Relaxed structures from a DFT study of Au on Ga's site at the perfect screw dislocation in GaAs (F-43m)

They can include metastable forms and reference structures, such as a clean host or a free molecule. Learned potentials proposed many of the starting structures, and made any amorphous part.

The defect in the dipole's cell (As288AuGa287), relaxed in r2SCAN:
576
Lattice="21.2493 -19.6576 2.0034 20.655 19.6576 -2.0062 0 0 16.0337" pbc="T T T"
Ga 30.108 10.234 -0.983
As 27.777 9.47 -0.772
Ga 13.838 6.889 -0.671
As 13.844 9.343 -0.741
As 25.451 6.233 -0.609
Ga 16.156 10.179 -0.597
Ga 23.123 10.259 -0.58
As 16.155 12.634 -0.561
Ga 25.431 13.557 -0.602
As 18.507 6.125 -0.505
Ga 20.817 6.967 -0.495
As 20.808 9.422 -0.536
As 23.115 12.716 -0.515
Ga 18.464 13.476 -0.477
Ga 18.533 3.672 -0.358
As 18.443 15.93 -0.331
Ga 20.742 16.784 -0.302
Ga 16.422 0.381 -0.038
Ga 40.738 0.403 0.02
Ga 23.255 0.452 0
As 20.667 19.233 -0.035
Ga 5.791 0.484 0.112
Ga 30.115 0.574 0.256
As 25.708 -3.604 0.431
Ga 14.121 -2.955 0.388
As 5.688 2.924 0.387
Ga 35.985 3.609 0.421
Ga 28.017 -2.743 0.534
As 33.679 2.731 0.582
Ga 8.002 3.698 0.624
As 11.852 -3.883 0.695
As 8.008 6.164 0.74
As 30.407 -6.946 0.846
Ga 11.811 -6.298 0.771
Ga 31.288 6.948 0.887
As 10.336 9.401 0.991
As 31.289 9.407 0.972
As 9.46 -6.969 1.113
Ga 10.329 6.94 1.07
Ga 32.713 -6.141 1.207
Ga 28.934 3.817 1.234
As 28.937 6.246 1.189
Ga 12.666 10.174 1.215
As 32.699 -3.656 1.302
As 12.723 2.784 1.337
Ga 26.615 10.275 1.279
As 26.613 2.948 1.418
As 15.015 6.091 1.379
Ga 24.296 6.992 1.43
As 17.323 9.379 1.425
As 24.295 9.45 1.409
As 26.615 12.737 1.355
Ga 14.982 13.45 1.429
Ga 7.042 -2.768 1.525
Ga 15.027 3.633 1.527
As 21.983 6.159 1.518
Ga 17.33 6.923 1.476
Ga 19.635 10.218 1.47
As 19.626 12.673 1.521
Ga 21.936 13.513 1.515
As 4.741 -3.641 1.579
Ga 35.034 -2.925 1.581
As 10.71 -0.569 1.663
As 19.699 2.851 1.684
Ga 22 3.703 1.66
As 21.902 15.966 1.674
As 34.898 -0.481 1.898
Ga 12.942 0.369 1.924
As 17.49 -0.454 2.034
Ga 2.287 0.44 2.001
Ga 19.782 0.403 1.983
Ga 37.222 0.374 1.999
Au 26.642 0.511 1.954
As 6.959 -0.332 2.095
As 24.307 -0.338 2.105
As 20.01 -16.804 2.288
Ga 22.312 -15.949 2.307
As 22.208 -3.675 2.313
Ga 17.566 -2.905 2.285
As 22.285 -13.495 2.446
As 15.265 -3.753 2.41
Ga 24.51 -2.78 2.378
As 37.17 2.814 2.379
Ga 4.534 3.733 2.409
Ga 17.627 -12.741 2.489
Ga 24.596 -12.657 2.523
As 17.621 -10.283 2.543
Ga 19.935 -9.439 2.497
As 19.924 -6.982 2.452
Ga 15.278 -6.207 2.543
Ga 22.234 -6.131 2.462
As 15.311 -13.584 2.582
As 24.593 -10.198 2.556
As 26.911 -6.897 2.623
As 29.275 -3.641 2.639
Ga 10.61 -2.916 2.614
Ga 26.905 -9.354 2.691
As 9.174 3.014 2.727
Ga 32.448 3.611 2.717
Ga 12.965 -9.48 2.755
As 12.966 -7.03 2.772
Ga 29.247 -6.107 2.795
As 32.465 6.082 2.819
Ga 29.996 0.559 2.871
Ga 30.108 10.238 3.029
Ga 9.076 0.609 3.071
As 11.521 6.108 3.143
As 33.92 -7.032 3.203
Ga 8.288 -6.103 3.182
As 30.084 2.975 3.207
Ga 11.522 3.641 3.237
Ga 13.84 6.917 3.341
Ga 27.778 6.991 3.253
As 13.831 9.378 3.271
As 27.779 9.45 3.253
As 8.313 -3.632 3.359
Ga 31.567 -2.909 3.372
As 25.471 6.141 3.408
Ga 16.151 10.19 3.412
Ga 23.12 10.248 3.43
As 16.145 12.646 3.447
Ga 25.427 13.546 3.4
Ga 25.474 3.655 3.505
As 18.499 6.112 3.504
Ga 20.81 6.958 3.514
As 20.805 9.413 3.472
As 23.114 12.704 3.491
Ga 18.456 13.484 3.533
As 36.224 -3.753 3.566
Ga 3.546 -2.834 3.643
As 16.211 2.81 3.592
Ga 38.525 -2.904 3.691
As 23.156 2.878 3.686
Ga 18.521 3.656 3.655
As 18.429 15.939 3.681
Ga 20.73 16.79 3.712
As 27.926 -0.492 3.892
As 38.46 -0.453 3.94
As 3.389 -0.395 3.988
As 20.887 -0.434 4.039
Ga 16.255 0.371 3.978
Ga 23.141 0.431 4.031
Ga 33.894 0.363 4.048
Ga 40.752 0.403 3.996
As 20.642 19.24 3.988
As 13.928 -0.484 4.077
Ga 5.655 0.44 4.076
As 23.482 -16.769 4.287
Ga 18.827 -15.998 4.324
As 18.725 -3.733 4.307
Ga 21.023 -2.88 4.282
As 31.658 -0.566 4.325
Ga 18.754 -6.185 4.449
As 25.709 -3.639 4.424
Ga 14.074 -2.929 4.396
As 5.709 2.909 4.397
Ga 35.974 3.63 4.442
As 18.8 -13.542 4.472
As 25.761 -13.471 4.533
Ga 21.112 -12.696 4.459
As 21.104 -10.239 4.503
Ga 23.418 -9.398 4.543
As 16.446 -7.028 4.533
As 23.409 -6.94 4.489
Ga 28.052 -2.857 4.548
Ga 14.136 -12.774 4.632
Ga 16.451 -9.482 4.564
Ga 25.724 -6.097 4.584
As 33.666 2.779 4.622
Ga 28.074 -12.652 4.706
As 14.139 -10.32 4.708
As 28.075 -10.199 4.716
As 11.741 -3.666 4.681
Ga 7.996 3.834 4.686
Ga 11.756 -6.152 4.773
As 7.986 6.256 4.765
Ga 30.403 -9.426 4.946
As 30.415 -6.973 4.867
Ga 31.276 6.925 4.89
As 10.339 9.411 5.005
As 31.283 9.388 4.974
As 9.447 -6.954 5.13
Ga 10.333 6.954 5.078
Ga 32.767 -6.301 5.206
As 28.956 6.141 5.215
As 32.813 -3.886 5.282
Ga 28.942 3.671 5.318
Ga 12.666 10.181 5.259
Ga 26.603 10.278 5.283
As 12.717 2.734 5.377
As 15.009 6.073 5.384
Ga 24.3 6.963 5.43
As 17.321 9.375 5.429
As 24.295 9.428 5.408
As 26.599 12.732 5.365
Ga 7.061 -2.812 5.499
As 26.636 2.87 5.533
Ga 15.024 3.608 5.544
As 21.98 6.156 5.526
Ga 17.324 6.916 5.484
Ga 19.636 10.217 5.476
As 19.63 12.674 5.524
Ga 14.984 13.446 5.452
Ga 21.942 13.517 5.518
As 4.748 -3.658 5.579
Ga 35.079 -2.956 5.588
Ga 9.041 0.556 5.677
As 19.699 2.85 5.693
Ga 22.002 3.705 5.671
As 21.915 15.973 5.674
Ga 26.721 0.419 5.815
As 35.143 -0.506 5.924
As 17.468 -0.464 5.994
As 6.833 -0.391 6.025
As 24.406 -0.392 6.012
Ga 2.28 0.44 6.046
Ga 19.74 0.402 5.985
Ga 37.384 0.378 6.009
Ga 12.847 0.328 6.142
As 20.008 -16.808 6.291
Ga 22.31 -15.959 6.309
As 22.202 -3.686 6.321
Ga 17.553 -2.912 6.283
As 15.254 -3.765 6.392
Ga 24.507 -2.833 6.364
As 37.191 2.812 6.376
Ga 4.53 3.731 6.391
As 22.285 -13.504 6.452
Ga 17.626 -12.735 6.5
Ga 24.596 -12.662 6.532
Ga 19.933 -9.439 6.509
As 19.923 -6.984 6.464
Ga 15.271 -6.219 6.538
Ga 22.235 -6.14 6.471
As 15.311 -13.571 6.603
As 17.619 -10.279 6.557
As 24.587 -10.209 6.563
As 26.899 -6.934 6.626
Ga 12.955 -9.49 6.728
Ga 26.905 -9.388 6.694
As 12.954 -7.034 6.719
As 29.249 -3.7 6.655
As 9.168 2.87 6.66
Ga 29.229 -6.147 6.814
Ga 10.608 -3.017 6.828
Ga 32.425 3.633 6.766
As 32.455 6.099 6.837
As 31.655 -0.603 6.912
Ga 30.104 10.226 7.034
As 10.693 -0.592 7.089
As 11.505 6.103 7.148
Ga 8.267 -6.113 7.203
Ga 31.584 -3.028 7.178
Ga 11.476 3.64 7.213
Ga 27.772 7.006 7.227
As 27.775 9.455 7.246
As 33.917 -7.026 7.274
As 30.116 2.856 7.307
Ga 13.837 6.888 7.346
As 13.842 9.341 7.277
As 8.27 -3.655 7.399
As 25.468 6.158 7.425
Ga 16.155 10.178 7.421
Ga 23.127 10.249 7.43
Ga 25.431 13.554 7.414
As 18.507 6.125 7.513
Ga 20.819 6.965 7.525
As 20.809 9.42 7.48
As 16.155 12.634 7.456
As 23.117 12.709 7.497
Ga 18.464 13.477 7.539
As 36.221 -3.759 7.602
Ga 3.563 -2.826 7.644
As 16.236 2.816 7.61
Ga 25.481 3.697 7.553
Ga 38.519 -2.907 7.714
As 23.169 2.882 7.69
Ga 18.535 3.673 7.663
As 18.444 15.93 7.686
Ga 20.743 16.786 7.713
Ga 33.808 0.324 7.85
As 38.459 -0.459 8.008
As 3.49 -0.382 7.999
As 20.924 -0.42 8.013
As 27.775 -0.405 7.958
Ga 16.414 0.381 7.994
Ga 23.221 0.433 7.972
Ga 40.738 0.404 8.034
As 20.671 19.235 7.977
As 14.177 -0.507 8.071
Ga 5.792 0.484 8.128
As 23.475 -16.767 8.299
Ga 18.835 -15.988 8.33
As 18.718 -3.722 8.311
Ga 21.02 -2.869 8.284
Ga 29.985 0.543 8.303
As 25.696 -3.659 8.428
Ga 14.119 -2.957 8.408
As 5.688 2.924 8.405
Ga 35.979 3.607 8.437
As 18.806 -13.537 8.478
As 25.763 -13.471 8.545
Ga 21.116 -12.695 8.465
As 21.106 -10.241 8.511
As 16.436 -7.017 8.542
As 23.409 -6.947 8.498
Ga 18.748 -6.177 8.456
Ga 28.011 -2.814 8.518
Ga 14.126 -12.751 8.646
Ga 16.443 -9.474 8.574
Ga 23.419 -9.4 8.553
Ga 25.724 -6.111 8.59
As 33.671 2.732 8.603
Ga 8.002 3.699 8.643
As 14.121 -10.288 8.717
As 28.076 -10.182 8.745
As 11.85 -3.886 8.713
Ga 28.07 -12.63 8.752
Ga 11.809 -6.302 8.788
As 8.007 6.165 8.76
As 30.411 -6.961 8.884
Ga 31.286 6.952 8.907
Ga 30.412 -9.421 8.966
As 10.335 9.402 9.019
As 31.291 9.41 8.989
As 9.458 -6.976 9.13
Ga 10.328 6.94 9.092
Ga 32.719 -6.155 9.225
As 28.941 6.247 9.213
Ga 12.668 10.171 9.235
As 32.711 -3.673 9.319
Ga 28.95 3.824 9.283
Ga 26.616 10.274 9.293
As 12.723 2.784 9.355
As 15.014 6.092 9.396
Ga 24.303 6.988 9.437
As 17.323 9.38 9.442
As 24.297 9.446 9.418
As 26.616 12.737 9.37
Ga 14.984 13.449 9.447
Ga 7.041 -2.769 9.541
Ga 15.025 3.634 9.544
As 21.989 6.154 9.534
Ga 17.329 6.925 9.493
Ga 19.636 10.219 9.485
As 19.626 12.674 9.537
Ga 21.936 13.515 9.526
As 4.741 -3.643 9.595
Ga 35.042 -2.928 9.599
As 26.661 2.899 9.558
As 10.708 -0.57 9.683
As 19.708 2.85 9.702
Ga 22.011 3.698 9.68
As 21.902 15.967 9.688
As 34.907 -0.482 9.906
Ga 12.939 0.368 9.946
Ga 26.609 0.436 9.917
As 24.341 -0.394 10.031
Ga 2.29 0.442 10.016
Ga 19.798 0.404 10.011
Ga 37.23 0.377 10.01
As 17.503 -0.452 10.057
As 6.957 -0.333 10.112
As 20.008 -16.804 10.302
Ga 22.311 -15.949 10.322
As 22.196 -3.688 10.323
Ga 17.57 -2.904 10.305
As 15.269 -3.752 10.428
Ga 24.499 -2.834 10.367
As 37.174 2.817 10.391
Ga 4.535 3.736 10.426
As 22.284 -13.496 10.463
Ga 17.624 -12.743 10.505
Ga 24.595 -12.657 10.54
Ga 19.932 -9.442 10.514
As 19.921 -6.986 10.467
Ga 22.231 -6.141 10.475
As 15.308 -13.585 10.599
As 17.618 -10.285 10.56
As 24.593 -10.199 10.573
As 26.91 -6.899 10.641
Ga 15.279 -6.206 10.56
Ga 10.61 -2.917 10.632
Ga 26.906 -9.355 10.709
As 29.271 -3.623 10.651
As 9.174 3.014 10.744
Ga 32.479 3.637 10.74
Ga 12.965 -9.478 10.772
As 12.968 -7.028 10.789
Ga 29.242 -6.093 10.819
As 32.479 6.102 10.838
Ga 30.032 0.6 10.908
Ga 30.112 10.248 11.045
Ga 9.073 0.608 11.088
As 33.923 -7.036 11.225
Ga 8.288 -6.103 11.198
As 30.132 3.008 11.242
As 11.522 6.107 11.162
Ga 11.522 3.64 11.255
Ga 27.782 7.009 11.271
As 13.833 9.379 11.291
As 27.784 9.464 11.271
As 8.313 -3.632 11.376
Ga 31.576 -2.915 11.377
As 25.466 6.19 11.437
Ga 13.84 6.918 11.359
Ga 16.153 10.191 11.429
Ga 23.118 10.258 11.434
Ga 25.428 13.548 11.414
Ga 25.486 3.735 11.541
As 18.499 6.114 11.518
Ga 20.81 6.959 11.526
As 20.806 9.415 11.486
As 16.147 12.647 11.465
As 23.113 12.712 11.502
Ga 18.458 13.485 11.549
As 36.228 -3.755 11.584
As 16.212 2.81 11.607
Ga 38.529 -2.903 11.708
Ga 3.547 -2.833 11.659
As 23.184 2.891 11.704
Ga 18.522 3.658 11.667
As 18.43 15.94 11.699
Ga 20.731 16.791 11.728
As 38.473 -0.451 11.949
As 27.919 -0.323 11.908
As 3.388 -0.394 12.004
As 20.971 -0.418 12.04
Ga 16.264 0.372 11.997
Ga 23.253 0.445 12.027
Ga 40.762 0.406 12.008
As 20.642 19.241 12.005
As 13.935 -0.483 12.095
Ga 5.654 0.441 12.092
Ga 33.924 0.373 12.052
As 23.482 -16.767 12.303
Ga 18.83 -15.996 12.338
As 18.741 -3.722 12.323
Ga 21.043 -2.867 12.302
As 31.694 -0.567 12.301
As 25.694 -3.625 12.436
Ga 14.078 -2.927 12.413
As 5.709 2.91 12.414
As 18.803 -13.539 12.487
Ga 21.115 -12.692 12.476
As 21.106 -10.235 12.52
As 16.454 -7.019 12.55
As 23.412 -6.933 12.506
Ga 18.763 -6.176 12.467
Ga 27.998 -2.756 12.486
Ga 35.994 3.637 12.46
As 25.762 -13.467 12.551
Ga 16.458 -9.473 12.582
Ga 23.42 -9.391 12.56
Ga 25.727 -6.085 12.599
As 33.693 2.788 12.637
Ga 14.147 -12.761 12.65
Ga 28.074 -12.646 12.726
As 14.147 -10.309 12.725
As 28.074 -10.192 12.738
As 11.744 -3.663 12.698
Ga 7.996 3.836 12.702
Ga 11.759 -6.147 12.789
As 7.987 6.258 12.782
As 30.408 -6.951 12.891
Ga 31.287 6.942 12.907
Ga 30.399 -9.412 12.968
As 10.34 9.414 13.019
As 31.29 9.402 12.991
As 9.451 -6.947 13.147
Ga 10.333 6.956 13.094
Ga 32.766 -6.296 13.223
As 28.967 6.164 13.232
As 32.81 -3.883 13.3
Ga 28.962 3.697 13.339
Ga 12.666 10.186 13.276
Ga 26.604 10.291 13.298
As 12.717 2.734 13.392
As 15.011 6.073 13.4
Ga 24.281 7.016 13.433
As 17.323 9.376 13.445
As 24.286 9.465 13.423
As 26.601 12.742 13.382
Ga 7.061 -2.81 13.515
As 21.979 6.162 13.538
Ga 17.326 6.917 13.5
Ga 19.637 10.218 13.491
As 19.631 12.675 13.541
Ga 14.983 13.448 13.469
Ga 21.943 13.517 13.535
As 4.748 -3.656 13.595
Ga 35.081 -2.953 13.604
As 26.639 2.937 13.56
Ga 15.025 3.609 13.559
Ga 9.039 0.556 13.693
As 19.698 2.852 13.703
Ga 21.997 3.707 13.677
As 21.915 15.974 13.691
As 35.172 -0.502 13.926
Ga 26.766 0.508 13.913
As 17.502 -0.459 14.002
As 6.832 -0.389 14.042
Ga 19.786 0.404 13.986
Ga 37.407 0.382 14.019
As 24.459 -0.356 14.061
Ga 2.281 0.441 14.064
Ga 12.847 0.328 14.156
As 20.012 -16.805 14.307
Ga 22.313 -15.954 14.326
As 22.22 -3.668 14.343
Ga 17.564 -2.906 14.299
As 15.264 -3.759 14.408
Ga 24.524 -2.799 14.392
As 37.203 2.815 14.394
Ga 4.531 3.733 14.408
As 22.289 -13.498 14.469
Ga 17.634 -12.728 14.517
Ga 24.599 -12.654 14.549
Ga 19.94 -9.429 14.526
As 19.933 -6.973 14.482
Ga 22.245 -6.124 14.489
As 15.322 -13.563 14.62
As 17.627 -10.271 14.574
As 24.59 -10.198 14.581
As 26.898 -6.907 14.647
Ga 15.278 -6.212 14.554
As 29.214 -3.61 14.644
Ga 12.963 -9.48 14.744
Ga 26.907 -9.37 14.714
As 12.961 -7.026 14.736
As 9.169 2.87 14.675
Ga 29.215 -6.084 14.822
Ga 10.609 -3.015 14.844
Ga 32.46 3.654 14.772
As 31.719 -0.598 14.884
As 32.47 6.114 14.85
As 10.693 -0.59 15.104
Ga 8.268 -6.108 15.219
Ga 31.569 -3.012 15.186
Ga 11.477 3.64 15.228
As 11.507 6.102 15.162
Ga 27.775 7.025 15.24
As 33.915 -7.02 15.293
As 30.158 2.886 15.316
As 8.271 -3.651 15.416
Ga 25.432 3.797 15.52
As 36.219 -3.757 15.62
As 16.235 2.817 15.623
Ga 38.517 -2.905 15.732
Ga 3.563 -2.826 15.661
As 23.156 2.897 15.699
Ga 33.848 0.328 15.852
As 38.459 -0.458 16.028
As 3.488 -0.381 16.018
As 20.945 -0.411 16.034
As 27.918 -0.303 15.987
As 14.182 -0.505 16.08
As 23.475 -16.765 16.316
Ga 18.844 -15.984 16.349
As 18.728 -3.714 16.329
Ga 21.032 -2.859 16.308
As 18.813 -13.531 16.495
Ga 21.122 -12.688 16.482
As 21.113 -10.232 16.528
As 23.419 -6.927 16.518
Ga 18.755 -6.17 16.474
As 25.764 -13.468 16.562
Ga 16.45 -9.467 16.591
Ga 23.426 -9.386 16.571
As 16.442 -7.01 16.559
Ga 25.732 -6.071 16.614
Ga 14.139 -12.74 16.662
As 14.128 -10.279 16.733
Ga 28.071 -12.627 16.768
As 28.076 -10.176 16.759
Ga 30.41 -9.411 16.972
